{"compound": "Au₄InSb₃", "space_group": "P6̄m2", "method": "r2SCAN+rVV10, for the best-conducting or the mean polarisation", "lowest plasmon energy ħω_p (highest-conductivity or averaged polarization) [eV]": 11.72}
{"compound": "TiSnO₄", "space_group": "Cmmm", "method": "r2SCAN meta-GGA", "mass per unit volume [g/cc]": 5.67, "energy relative to competing phases [meV per atom]": 25, "cohesive energy [eV atom⁻¹]": 5.79}
{"compound": "Gd₂Co₅B₄", "space_group": "Fmmm", "method": "r2SCAN meta-GGA", "mass per unit volume [g/cc]": 8.68, "energy relative to competing phases [meV per atom]": 21, "cohesive energy [eV atom⁻¹]": 5.53, "electronic density of states at the Fermi level N(E_F) [per eV per atom]": 0.29}
{"compound": "Ti₃CrAl₂", "space_group": "P3̄m1", "method": "r2SCAN meta-GGA", "bulk elastic modulus [GPa]": 142}
{"compound": "ScInTe3", "space_group": "Cmc21", "method": "Boltzmann equation in r2SCAN+rVV10", "fraction of the phonon thermal conductivity carried by interband tunneling at room temperature (r2SCAN BTE) [%]": 2.32, "lattice contribution to the thermal conductivity along the least conducting axis at room temperature, calculated by solving the BTE with the r²SCAN functional [W m-1 K-1]": 0.65, "average relative linewidth ⟨Γ/ω⟩ at room temperature from the r2SCAN phonon Boltzmann equation [%]": 1.72}
{"compound": "Sr₂CeO₄ (distrontium cerate)", "space_group": "Pbam", "method": "the Bethe-Salpeter equation for an X-ray absorption spectrum (on r2SCAN's bands)", "remark": "at one of O's 2 sites", "BSE-calculated cross-section σ at the first peak of the oxygen K-edge NEXAFS spectrum [Mb]": 1.23}
{"compound": "gamma-nitrogen (N)", "method": "HSE06 with spin-orbit coupling", "valley splitting energy at the top of the valence band with the HSE06 hybrid functional [meV]": 0.000, "Rashba character of the spin texture around the conduction band minimum in HSE06 [%]": 0.00, "Rashba-like share of the spin pattern at the top of the valence band (HSE06 hybrid functional) [%]": 0.00}
{"compound": "In₂MoO₆", "space_group": "P321", "method": "r2SCAN+rVV10", "shear modulus μ [GPa]": 60, "elastic modulus (E) [GPa]": 161}